Calculated properties

| compound | symmetry | functional | result |
|---|---|---|---|
| rhombohedral BaMgAuAg | R3m, rhombohedral | PBEsol | calculated band gap 0.00 eV |
| tetragonal CuAgCdSnS4 | I-4, tetragonal | r2SCAN | density 4.836 g/cm³; mean distance to the nearest neighbour 2.377 Å; lattice constant a 5.720 Å; lattice constant c 11.14 Å; mean distance from Cu to its 4 nearest neighbours 2.295 Å; mean distance from Ag to its 4 nearest neighbours 2.547 Å |